Simulation summary

Crystal; Symmetry; Case; Theory; Remark; Result
bare (001) surface of C54-TiSi2; -; reacted SiCl4 (split into Cl3Si (on Si and Ti) and Cl (on Ti)), coverage 0.64 per nm²; r2SCAN on r2SCAN+rVV10 geometries; "the thin slab distorts; the surface is metastable, as it has a lower form; other products may be lower"; work function after adsorption 4.21 eV
gas-phase dissociative electron attachment e⁻ + AlMe2(Me-amd) → AlMe(Me-amd) + CH3⁻; -; Me-amd: N,N'-dimethylacetamidinato; B2GP-PLYP-D3(BJ)//ωB97X-D3(BJ); not checked against measurements; 0 K thermochemical threshold energy 3.64 eV
one In atom on substrate-free monolayer 1H-MoS2 with a Mo-centred vacancy complex that includes all six S neighbours, three from each face; -; -; rev-vdW-DF2 on r2SCAN+rVV10 geometries; "the same calculation in r2SCAN+rVV10 missed its lab check; the empty opening is metastable"; "binding energy at the most stable site, relative to the free atom (positive = bound) 6.09 eV; energy at the most stable site relative to an adatom on the pristine sheet -4.82 eV"
indium interstitial in hydrogenated silicon nitride glass (SiN:H), 20 at.% hydrogen; -; charge +1, Fermi level at mid-gap, mean over cells' lowest sites; r2SCAN+rVV10 on r2SCAN geometries; "not checked against measurements; the glass is a bond-switching model; the guest binds to a flaw of the glass in some cells"; "dissolution energy relative to bulk In 1.14 eV; solution energy relative to a free In atom -1.51 eV"
Ge(100) (2×1) surface with two H per dimer, one on each dimer atom; -; reaction Ge-H* + SiMe3(NMe2) → Ge-SiMe3* + HNMe2 (ligand exchange on a hydrogen-ended surface), 1.28 nm² cell; HSE06-D3(BJ)//r2SCAN+rVV10; not checked against measurements; "adsorption energy prior to reaction, negative for binding -0.59 eV; energy change on going from the separated reactants to the separated products -0.34 eV; energy of the adsorbed products relative to the separated reactants, before desorption -0.69 eV; desorption energy of the gaseous product 0.35 eV"
zinc-blende BP; F-43m; interstitial Ni; DFT (r2SCAN); this charge state isn't settled; nickel Bader net charge at a total defect charge of +1 0.29 e
model SiOCH: methylated a-SiO2, 2.8 Si-CH3 nm⁻², 1.4 OH nm⁻²; -; reaction O-H* + AlHMe2 → O-AlHMe* + CH4 (AlHMe2 = hydridodimethylaluminium), 1.45 nm² cell, gas at 10 Pa; transition-state theory on optB88-vdW//r2SCAN+rVV10; "r2SCAN+rVV10 missed its lab check on sticking probabilities; one patch of a glass that a learned potential made; the slab may have a lower form; with estimated vibrations"; log10 of the first-order rate constant for reaction of the adsorbed species, in s⁻¹, at 250 °C 8.5
monoclinic ZrO2; -; interstitial copper atom (Cu_i), in the lowest form on its migration path; hybrid DFT (HSE06); "a rival form or path lies close; the supercell may bias an open shell's anisotropy; not checked against measurements"; "lowest principal value of the elastic dipole tensor for q = +2, EF = E_VBM (positive = expansive) 1.8 eV; P2 (principal elastic dipole components ordered P1 ≤ P2 ≤ P3, positive = expansive), q = +2, EF = E_VBM 9.9 eV; elastic dipole tensor, max. principal value (q = +2, EF at VBM, > 0 for expansion) 14.3 eV"
gaseous SnH2I; -; name: dihydridoiodotin; r2SCAN-D4//ωB97X-D3(BJ); not checked against measurements; "VIE 8.30 eV; adiabatic IP 7.64 eV; EA (adiabatic) 2.61 eV"
formation of adsorbed cyclopentadiene and H* from cyclo[CH2CH2CHCHCH]* on Mo(111); -; -; rev-vdW-DF2; this method missed its lab check; reaction barrier measured from the adsorbed reactant 0.20 eV
amorphous InGaZnO4 (cooled at 270 K/ps); -; "Ga atom (neighbours O at 1.80, 1.82 and 1.83 Å; nearest metal Zn at 3.11 Å; 1.75 Å from the defect) with the most spin in its sphere at an O vacancy (charge +1; the missing O was bonded to 1 In, 1 Ga and 2 Zn; nearest metals Ga at 1.8 Å, Zn at 2.1 Å, In at 2.3 Å, Zn at 2.7 Å and Ga at 3.5 Å)"; LAK on r2SCAN geometries; "not checked against measurements; a learned potential made the glass; it may ionize in a larger cell; the isotropic part lacks core polarization; this form is never the stable one in HSE06"; "Ga-69 isotropic HFCC 1025 MHz; ⁶⁹Ga hyperfine tensor eigenvalue closest to zero 975 MHz; intermediate-magnitude principal component of the gallium-69 hyperfine interaction 976 MHz; largest-magnitude principal component of the gallium-69 hyperfine interaction 1126 MHz"
interfacial Ru in the Cu(111)/N-TaN(0001) coincidence interface (N-terminated TaN, WC structure type); -; one solute atom per 0.66 nm², matched at 4:3 surface cells, rotated by 30°, TaN strained by -0.6% and -0.6%; DFT (r2SCAN); "not checked against measurements; an idealized interface, with no sites tried inside the TaN"; minimum segregation energy over all sites, relative to a substitutional site in bulk Cu (negative if bound) -0.24 eV
Si(111) whose top-layer Si atoms each carry one F; -; etch step (*Si)3Si• + HCl(g) → (*Si)3SiCl + H(g) (the dangling bond taking Cl from HCl), 1.15 nm² cell; HSE06-D3(BJ)//r2SCAN+rVV10 with a CCSD(T) cluster correction; not checked against measurements; "pre-reaction adsorption energy, negative for a bound state -0.22 eV; energy change of reaction, separated reactants to products after desorption 0.39 eV; ΔE from separated reactants to adsorbed products, prior to desorption 0.38 eV; product desorption energy 0.01 eV"
bare W(110); -; "C atom (in CH3; bonded to 3 H, and to 3 W of the surface; one of 2 alike) of reacted InMe3 (split into CH3In (on W) and 2 × CH3 (on W)), coverage 0.88 per nm²"; PBEsol ΔSCF on r2SCAN+rVV10 geometries; "its lab check passed, but had no case like this; other products may be lower"; C 1s XPS peak position on a Fermi-referenced binding-energy scale calibrated with one measured line 284.55 eV
rutile SnO2(110) pre-fluorinated to 4.7 terminal and 4.7 bridging F per nm², with 4.7 HF per nm² subsequently adsorbed; -; removal of one surface atom as SnF4(g), 1.29 nm² cell; r2SCAN+rVV10; "not checked against measurements; a rebuilt layer, which a real surface needn't reach; an upper bound; sensitive to the slab's thickness"; energy of removal at the most favourable site found, using surface ligands where any are needed 1.67 eV
C6H6_ad + O_ad → cyclo[CCHCHCHCHCH]_ad + OH_ad on Ru(10-11); -; -; rev-vdW-DF2; this method missed its lab check; activation barrier from reactants adsorbed at infinite separation 1.51 eV